Computed values

The H-N interstitial pair in Cu (copper) [Fm-3m] (supercell: 108 sites, separation: 4.38 Å, shared host neighbors: none, Cu neighbors: 6 for H, 6 for N) was studied in r²SCAN, where its change in total relaxation volume on association of the two defects equals -0.2 Å^3, its maximum host-atom displacement equals 0.13 Å, its QTAIM atomic charge q(H) equals -0.28 e, its shortest H-Cu interatomic distance equals 1.82 Å, its QTAIM atomic charge q(N) equals -1.20 e and its shortest N-Cu interatomic distance equals 1.91 Å. A pair of H atoms occupying interstitial sites in Al (aluminum) [Fm-3m] (supercell of 108 sites, d(H–H) = 1.99 Å, 2 host neighbors in common, CN(H–Al) = 4 each) was studied in r²SCAN, where its change in total relaxation volume on association of the two defects equals -0.2 Å^3, its maximum host-atom displacement equals 0.19 Å, its QTAIM atomic charge q(H) equals -1.12 e and its shortest H-Al interatomic distance equals 1.84 Å. The Al-Al pair (Al on Mo's site) in Mo [Im-3m] (108-site supercell, 2.76 Å apart, on lattice sites 2.73 Å apart, sharing no host neighbours) was studied in r²SCAN, where its change in total relaxation volume on association of the two defects equals 0.3 Å^3, its maximum host-atom displacement equals 0.04 Å, its QTAIM atomic charge q(Al) equals 0.99 e, its shortest Al-Mo interatomic distance equals 2.75 Å and its distance of the aluminum atom from its nominal lattice position equals 0.01 Å.